At the DFT-r2SCAN level, MnNb3O6 [P6322] shows a theoretical density of 5.86 g cm⁻³, an energy relative to the most stable decomposition products of 55 meV per atom, an energy of cohesion of 6.45 eV atom⁻¹ and a density of states at the Fermi level of 0.25 per eV per atom.
According to DFT-r2SCAN, Zr3Ga2N2 [P-3m1] has a theoretical density of 6.68 g cm⁻³, an energy of cohesion of 5.85 eV atom⁻¹ and a density of states at the Fermi level of 0.457 per eV per atom.
At the DFT-r2SCAN level, RuIr2Ga4Sn [P-4n2] shows a theoretical density of 11.42 g cm⁻³, an energy relative to the most stable decomposition products of 64 meV per atom, an energy of cohesion of 4.78 eV atom⁻¹ and a density of states at the Fermi level of 0.06 per eV per atom.
At the DFT-r2SCAN level, YWN3 [R3c] shows a theoretical density of 8.55 g cm⁻³, an energy relative to the most stable decomposition products of 46 meV per atom and an energy of cohesion of 6.46 eV atom⁻¹.
At the DFT-r2SCAN level, Hf3GaN [Cmcm] shows a theoretical density of 12.63 g cm⁻³, an energy relative to the most stable decomposition products of -48 meV per atom, an energy of cohesion of 6.53 eV atom⁻¹ and a density of states at the Fermi level of 0.47 per eV per atom.
According to DFT-r2SCAN, LiInN [P-3m1] has a theoretical density of 5.67 g cm⁻³, an energy relative to the most stable decomposition products of -32 meV per atom and an energy of cohesion of 3.28 eV atom⁻¹.
According to DFT-r2SCAN, LiSrNi [P-62m] has a theoretical density of 3.75 g cm⁻³, an energy of cohesion of 2.49 eV atom⁻¹ and a density of states at the Fermi level of 0.615 per eV per atom.
At the DFT-r2SCAN level, Ca3GeS4 [Fmm2] shows a theoretical density of 2.90 g cm⁻³ and an energy of cohesion of 4.63 eV atom⁻¹.
According to r2SCAN+rVV10, Sc5SbTe5 [C2/m] has a theoretical density of 5.50 g cm⁻³, an energy relative to the most stable decomposition products of 25 meV per atom, an energy of cohesion of 4.68 eV atom⁻¹ and a density of states at the Fermi level of 0.41 per eV per atom.
At the DFT-r2SCAN level, ScRu2 [Fd-3m] shows a theoretical density of 8.46 g cm⁻³, an energy relative to the most stable decomposition products of 45 meV per atom, an energy of cohesion of 5.90 eV atom⁻¹ and a density of states at the Fermi level of 0.80 per eV per atom.
At the DFT-r2SCAN level, NaSr4SiS4 [Pban] shows a theoretical density of 3.27 g cm⁻³ and an energy of cohesion of 4.43 eV atom⁻¹.
According to DFT-r2SCAN, TiV2O7 [Pa-3] has a theoretical density of 2.77 g cm⁻³, an energy relative to the most stable decomposition products of -20 meV per atom and an energy of cohesion of 6.14 eV atom⁻¹.